Simulation summary

formula  symmetry  case  method  remark  diffusion barrier at -2% equibiaxial strain in the (001) plane [eV]
θ-aluminium oxide  #12  vacancy-assisted diffusion of substitutional Sc on Al sites, path: the lowest for long-range travel along one line, charge -3  DFT-r2SCAN  a rival form or path lies close; it may have changed its form; not checked against measurements  2.605